nickel silicide Ni₅Si₂ in P2/m
functional: r2SCAN-L
density of states within about 0.4 eV of the Fermi energy: 0.607 states/eV per atom

AgCu4Al3 in Pmma, neutral Ag-on-Al antisite (site 1 of 3), 32-atom cell
functional: r2SCAN+SOC
density of states within about 0.4 eV of the Fermi energy: 0.225 states/eV per atom

Fe-Pd compound FePd₇ in Fm-3m, Ni on the Fe site, 1 out of 4
functional: r2SCAN+rVV10
density of states within about 0.4 eV of the Fermi energy: 1.051 states/eV per atom
spin polarisation of the electronic states near the Fermi level: -49.15 %
net magnetic moment of the simulation cell (spin only): 22.27 Bohr magnetons
maximum spin magnetic moment on a single atom: 3.636 Bohr magnetons

CoZnSb in F-43m, Sn substituting for Sb, 1 in 8
functional: r²SCAN
density of states within about 0.4 eV of the Fermi energy: 0.712 states/eV per atom

vanadium selenide VSe₅, Mo on the vanadium site in a sheet, 1 out of 6
functional: r²SCAN
remark: doubtful
density of states within about 0.4 eV of the Fermi energy: 0.318 states/eV per atom

CaAuBi in R-3m, neutral Au-on-Bi antisite, 24-atom cell
functional: BLYP
density of states within about 0.4 eV of the Fermi energy: 0.179 states/eV per atom

fluorite-type PtSn2 in Fm-3m
functional: PBEsol
density of states within about 0.4 eV of the Fermi energy: 0.365 states/eV per atom

L10 CoPt in P4/mmm, As substituting for Co, 1 in 16
functional: r2SCAN+rVV10
remark: doubtful: the cells may be in different spin or electronic states, so their differences needn't come from the stated change
density of states within about 0.4 eV of the Fermi energy: 0.737 states/eV per atom
spin polarisation of the electronic states near the Fermi level: -61.08 %

Ti3Sn in Pm-3m, As substituting for Sn, 1 in 8
functional: HSE06
density of states within about 0.4 eV of the Fermi energy: 0.890 states/eV per atom

titanium monoselenide in P-6m2
functional: HSE06
density of states within about 0.4 eV of the Fermi energy: 0.168 states/eV per atom

TaW₃S₂Se₆ in P-6m2
functional: GFN1-xTB (tight binding)
density of states within about 0.4 eV of the Fermi energy: 0.267 states/eV per atom

HfNbN2 in Pbcm
functional: HSE06
density of states within about 0.4 eV of the Fermi energy: 0.234 states/eV per atom